DFT results

hydroxylated hexagonal La2O3(0001) surface at a coverage of 10.0 OH nm⁻², Si atom (in Cl5Si2; bonded to 2 Cl and Si, and to O of the surface) of the adsorbed product of the step O-H* + Si2Cl6 → O-Si(SiCl3)Cl2* + HCl (SiCl3 = trichlorosilyl), adsorbate coverage of 0.83 per nm²; r2SCAN+rVV10 (remark: one of several forms of this termination; the surface is metastable, as it has a lower form; the product may have lower forms); length of the shortest silicon–chlorine bond 2.09 Å; longest Si–Cl bond 2.10 Å; Si-Si bond distance 2.35 Å; bond length between adsorbate Si and surface O 1.59 Å; vertical position with respect to the top non-H surface atom prior to adsorption 1.4 Å